When a neutral Mo vacancy (V_{Mo}) (next to 3 S and 3 Te) in a sheet of Mo₄SeS₃Te₄ (vs. pure elements, 36 atoms/cell) is calculated with LDA (remark: doubtful: it includes the strain energy of another functional's geometry), the formation energy is 4.84 eV.
When a neutral Si vacancy (V_{Si}) in alpha-ThSi2-type LaSi₂ (supercell size: 30 atoms, chemical potential limit: La-rich) is calculated with r2SCAN+SOC (remark: doubtful: it includes the strain energy of another functional's geometry), the formation energy is -0.76 eV.